Within DFT-r2SCAN, Al6 Ni5 O14 (C2/m, no. 12) is found to have a maximum local moment m_max of 1.61 μ_B, a saturation magnetic polarisation Js of 0.00 T and an energy by which FM order is favored over the best competing order of -95 meV per magnetic atom.
Within DFT-r2SCAN, Fe3 O5 (Cmcm, no. 63) is found to have a maximum local moment m_max of 3.68 μ_B, a saturation magnetic polarisation Js of 0.00 T and an energy by which FM order is favored over the best competing order of -253 meV per magnetic atom.
Within r²SCAN+U, Cr3BO6 (Pnma) (remark: the magnetic order is undecided) is found to have a maximum local moment m_max of 2.34 μ_B, a saturation magnetic polarisation Js of 0.00 T and an energy by which FM order is favored over the best competing order of -21 meV per magnetic atom.
Within DFT-r2SCAN, Mn1 Sc1 (P4/mmm, no. 123) (remark: the magnetic order is undecided) is found to have a maximum local moment m_max of 3.96 μ_B, a saturation magnetic polarisation Js of 0.00 T, an abs((N_↑ − N_↓)/(N_↑ + N_↓)) at EF of 0.00 % and an energy by which FM order is favored over the best competing order of -3 meV per magnetic atom.
Within DFT-r2SCAN, Co4 Ga1 Mn1 Si1 V1 (I4_1md, no. 109) is found to have a maximum local moment m_max of 3.28 μ_B, a saturation magnetic polarisation Js of 0.90 T, an abs((N_↑ − N_↓)/(N_↑ + N_↓)) at EF of 100 % and an energy by which FM order is favored over the best competing order of 162 meV per magnetic atom.
BaFe2O4 (barium monoferrite) (Cmc2_1, no. 36) was studied in r²SCAN+U, where its maximum local moment m_max equals 3.67 μ_B, its saturation magnetic polarisation Js equals 0.00 T and its energy by which FM order is favored over the best competing order equals -313 meV per magnetic atom. As measured, BaFe2O4 (Cmc21) has an ordered moment of 4.58 μB (for Fe).
Within r²SCAN+U, Ba3Mn7O10 (Cmcm) is found to have a maximum local moment m_max of 4.09 μ_B, a saturation magnetic polarisation Js of 0.00 T and an energy by which FM order is favored over the best competing order of -81 meV per magnetic atom.
Mg4NiO5 (R-3m) was studied in r²SCAN+U (remark: the magnetic order is undecided), where its maximum local moment m_max equals 1.69 μ_B, its saturation magnetic polarisation Js equals 0.25 T and its energy by which FM order is favored over the best competing order equals 0.0 meV per magnetic atom.